crystal  system  method  remark  result
a-Al2SiO5  reaction Al-O + HBr → Al-Br + H-O of one molecule with one Al-O bond, at one 1.92 Å bond picked for a low transition state and for a low product, with the attacked Al bonded to 5 O, and the leaving O to 3 Al at angles of 124° and 127° to the bond, with the molecule beside it, before it reacts  r2SCAN+rVV10  a learned potential made the glass  Bader effective charge of the Al being attacked 2.51 e; net atomic charge of the leaving O from Bader analysis -1.67 e; Bader charge of the bromine from the molecule -0.35 e; QTAIM charge of the transferred H atom 0.31 e
a-AlN  reaction Al-N + H2S → Al-SH + H-N of one molecule with one Al-N bond, at a typical 1.9 Å Al–N bond (attacked Al with CN = 4 to N, leaving N bound to 4 Al, angles 112°, 116° and 121° to the bond), final state  r2SCAN+rVV10  a learned potential made the glass; other bonds change too; the molecule falls apart with no barrier; the attacked bond doesn't fully break  Bader effective charge of the Al being attacked 2.43 e; net atomic charge of the leaving N from Bader analysis -2.02 e; Bader charge of the sulfur from the molecule -0.78 e; QTAIM charge of the transferred H atom 0.37 e
a-MgAl2O4  reaction Al-O + HF → Al-F + H-O of one molecule with one Al-O bond, at one 1.73 Å bond picked as typical, with the attacked Al bonded to 4 O, and the leaving O to 2 Al and 2 Mg at angles of 118°, 127° and 130° to the bond, before the molecule comes  r2SCAN+rVV10  a learned potential made the glass  Bader effective charge of the Al being attacked 2.48 e; net atomic charge of the leaving O from Bader analysis -1.68 e